[DD-PBE0 on HSE06 geometries] hexagonal gallium(III) nitride, point defect Au(Ga), q = -1, S = 1/2, approximately C_3v symmetry: total gold spin population = 0.41 electrons, total gallium spin population = 0.02 electrons, total nitrogen spin population = 0.57 electrons